DFT results

According to rev-vdW-DF2//r²SCAN+rVV10, the reaction Ga(NMe3)* + 3 F* → Ga vacancy + GaF3(NMe3)(g) at a top Ga atom (originally bonded to 3 F and 2 O) on fluorinated β-Ga2O3(010), with 11.6 F per nm² (1.37 nm² cell) (remark: not checked against measurements; the surface is metastable, as it has a lower form) has an E_des of the etch product of 3.85 eV.
According to rev-vdW-DF2//r²SCAN+rVV10, the reaction GaI2* + F* → Ga vacancy + GaFI2(g) at a top Ga atom (originally bonded to 5 F) on GaF₃(01-12) slab at its fivefold-coordinated site (surface unit cell of 2.01 nm²) (remark: not checked against measurements; a state may be metastable) has an E_des of the etch product of 2.87 eV.
According to ωB97M-V//r²SCAN+rVV10, the reaction Hf(CF3COO)4* + 4 H* (on O) → Hf vacancy holding 4 H + Hf(CF3COO)4(g) at a top Hf atom (originally bonded to 6 O) on clean monoclinic HfO₂(-111) surface (surface unit cell of 1.31 nm²) (remark: not checked against measurements; a state may be metastable) has an E_des of the etch product of 7.20 eV.
At the rev-vdW-DF2//r²SCAN+rVV10 level, the reaction Al(OCH3)2* + F* → Al vacancy + AlF(OCH3)2(g) at a top Al atom (originally bonded to 4 F and 2 O) on glassy AlOF (rebuilt surface structure, A_cell = 1.39 nm²) (remark: not checked against measurements; one site of one small amorphous model) shows an E_des of the etch product of 5.61 eV.
According to HSE06-D3(BJ)//r²SCAN+rVV10, the reaction Hf(CH3COO)3* + F* → Hf vacancy + HfF(CH3COO)3(g) at a top Hf atom (originally bonded to 6 F) on HfF4(100) (1.52 nm² cell) (remark: not checked against measurements) has an E_des of the etch product of 5.04 eV.
At the rev-vdW-DF2//r²SCAN+rVV10 level, the reaction Co(PEt3)2* + 2 Cl* → Co vacancy + CoCl2(PEt3)2(g) at a top Co atom (originally bonded to 5 Cl) on (10-14) facet of CoCl₂ (surface unit cell of 1.49 nm²) (remark: not checked against measurements; another spin state is close in energy; crowded by its periodic images; its electronic state is in doubt) shows an E_des of the etch product of 1.48 eV.
At the rev-vdW-DF2//r²SCAN+rVV10 level, the reaction MgCl2(CO)* + 2 H* (on O) → Mg vacancy holding 2 H + MgCl2(CO)(g) at a top Mg atom (originally bonded to 5 O) on clean MgO(100) surface (surface unit cell of 1.41 nm²) (remark: not checked against measurements; a state may be metastable) shows an E_des of the etch product of 2.44 eV.
According to r²SCAN+rVV10, the reaction Zn(tfac)* + F* → Zn vacancy + ZnF(tfac)(g) (tfac = trifluoroacetylacetonate) at a top Zn atom (originally bonded to 4 F and 1 O) on fluorinated wurtzite ZnO(10-10), with 11.9 F per nm² (1.34 nm² cell) (remark: not checked against measurements; the surface is metastable, as it has a lower form) has an E_des of the etch product of 2.78 eV.
According to ωB97M-V//r²SCAN+rVV10, the reaction Zn(HCOO)* + F* → Zn vacancy + ZnF(HCOO)(g) at a top Zn atom (originally bonded to 5 F) on ZnF2(110) (1.65 nm² cell) (remark: not checked against measurements) has an E_des of the etch product of 4.29 eV.
At the HSE06-D3(BJ)//r²SCAN+rVV10 level, the reaction Zr(OCH3)* + 3 F* → ZrF3(OCH3)(g) at the added Zr atom (originally bonded to 6 F) on β-ZrF₄(100) carrying one extra ZrF₄ formula unit (surface unit cell of 1.54 nm²) (remark: not checked against measurements; a state may be metastable) shows an E_des of the etch product of 1.94 eV.
At the r²SCAN+rVV10 level, the reaction Zr* + 4 F* → Zr vacancy + ZrF4(g) at a top Zr atom (originally bonded to 6 F) on β-ZrF₄(100) slab (surface unit cell of 1.54 nm²) (remark: not checked against measurements) shows an E_des of the etch product of 3.45 eV.
According to ωB97M-V//r²SCAN+rVV10, the reaction Al(py)2* + 3 F* → AlF3(py)2(g) (py = pyridine) at the added Al atom (originally bonded to 5 F) on defective α-AlF₃(01-12) surface with one AlF₃ added as an ad-unit (surface unit cell of 1.92 nm²) (remark: not checked against measurements; a state may be metastable; crowded by its periodic images) has an E_des of the etch product of 3.75 eV.
At the rev-vdW-DF2//r²SCAN+rVV10 level, the reaction In(Me2amd)2* + F* → In vacancy + InF(Me2amd)2(g) (Me2amd = N,N'-dimethylacetamidinate) at a top In atom (originally bonded to 3 O and 3 F) on F-terminated bixbyite In₂O₃(111) (3.4 F nm⁻²) (surface unit cell of 1.78 nm²) (remark: not checked against measurements; a state may be metastable) shows an E_des of the etch product of 3.96 eV.
At the r²SCAN+rVV10 level, the reaction La(CH3COO)3* → La vacancy + La(CH3COO)3(g) at a top La atom (originally bonded to 9 F) on (0001) facet of LaF₃ (surface unit cell of 1.33 nm²) (remark: not checked against measurements) shows an E_des of the etch product of 6.36 eV.
According to RPBE//r²SCAN+rVV10, the reaction HfH* + 3 F* → Hf vacancy + HfHF3(g) at a top Hf atom (originally bonded to already come out onto the surface, 6.3 Å from its site, and has 6 F) on surface-fluorinated monoclinic HfO₂(-111) (F coverage: 18.3 atoms/nm²) (rebuilt surface structure, A_cell = 1.31 nm²) (remark: not checked against measurements; the surface has many rebuilt forms, and lower ones may exist; the surface is metastable, as it has a lower form) has an E_des of the etch product of 0.22 eV.
According to HSE06-D3(BJ)//r²SCAN+rVV10, the reaction Mg(CH3CN)* + 2 Cl* → Mg vacancy + MgCl2(CH3CN)(g) at a top Mg atom (originally bonded to 5 Cl) on MgCl2(10-14) (1.56 nm² cell) (remark: not checked against measurements) has an E_des of the etch product of 3.27 eV.
According to RPBE//r²SCAN+rVV10, the reaction Sc(Me2amd)* + 2 F* → Sc vacancy + ScF2(Me2amd)(g) (Me2amd = N,N'-dimethylacetamidinate) at a top Sc atom (originally bonded to 5 F) on ScF₃(100) slab at its fivefold-coordinated site (surface unit cell of 1.62 nm²) (remark: not checked against measurements; the vacancy's form may be peculiar to r2SCAN+rVV10) has an E_des of the etch product of 4.04 eV.
According to HSE06-D3(BJ)//r²SCAN+rVV10, the reaction Pb(OCH3)* + F* → Pb vacancy + PbF(OCH3)(g) at a top Pb atom (originally bonded to 7 F) on β-PbF2(111) (1.35 nm² cell) (remark: not checked against measurements; the vacancy's form may be peculiar to r2SCAN+rVV10) has an E_des of the etch product of 2.79 eV.
According to HSE06-D3(BJ)//r²SCAN+rVV10, the reaction AlCl3(PMe3)* + 3 H* (on O) → Al vacancy holding 3 H + AlCl3(PMe3)(g) at a top Al atom (originally bonded to 3 O) on adsorbate-free α-Al₂O₃(0001) (surface unit cell of 1.37 nm²) (remark: not checked against measurements; a state may be metastable) has an E_des of the etch product of 3.24 eV.
At the RPBE//r²SCAN+rVV10 level, the reaction Ag(CH3)* → Ag vacancy + Ag(CH3)(g) at a top Ag atom (originally bonded to 4 Cl) on (100) facet of AgCl (surface unit cell of 1.81 nm²) (remark: not checked against measurements; includes a rearrangement of the surface; the whole slab distorted, so it may not be the real surface) shows an E_des of the etch product of 0.76 eV.
According to ωB97M-V//r²SCAN+rVV10, the reaction Y(C2H5)* + 2 F* → Y vacancy + YF2(C2H5)(g) at a top Y atom (originally bonded to 8 F) on YF3(010) (1.66 nm² cell) (remark: not checked against measurements) has an E_des of the etch product of 6.48 eV.
At the r²SCAN+rVV10 level, the reaction Mn(NH3)* + 2 Cl* → Mn vacancy + MnCl2(NH3)(g) at a top Mn atom (originally bonded to 5 Cl) on (10-14) facet of MnCl₂ (surface unit cell of 1.58 nm²) (remark: not checked against measurements) shows an E_des of the etch product of 2.81 eV.
According to RPBE//r²SCAN+rVV10, the reaction Cu(HCOO)2* → Cu vacancy + Cu(HCOO)2(g) at a top Cu atom (originally bonded to 4 Cl) on (001) facet of CuCl₂ (surface unit cell of 1.67 nm²) (remark: not checked against measurements; a lower magnetic state may exist; a state may be metastable; its electronic state is in doubt) has an E_des of the etch product of 0.15 eV.
According to r²SCAN+rVV10, the reaction Zn(OCH3)2* → Zn vacancy + Zn(OCH3)2(g) at a top Zn atom (originally bonded to 4 Cl) on (100) facet of δ-ZnCl₂ (surface unit cell of 1.82 nm²) (remark: not checked against measurements) has an E_des of the etch product of 3.51 eV.